1. zinc-blende GaAs in F-43m, Be on Ga's site next to S on As's site, charge 0: DFT (r2SCAN) (remark: such values missed their lab check, which had only other elements; one k-point can split like atoms by about 0.3 eV) initial-state Ga 2p binding-energy shift from the perfect crystal (mean over 3 atoms 3.1 Å from the defect's centre) 0.50 eV, initial-state Ga 2p binding-energy shift from the perfect crystal (mean over 6 atoms 4.1 Å from the defect's centre) -0.07 eV, initial-state Ga 2p binding-energy shift from the perfect crystal (mean over 2 atoms 5.0 Å from the defect's centre) -0.05 eV